Computed values

Sr-Ag-In compound SrAg2In5 [Immm, no. 71] | r2SCAN | formation energy per atom -0.27 eV/atom
thallium copper manganese chloride (Tl2CuMnCl6) [I4/m, no. 87] | r2SCAN+U | B0 31 GPa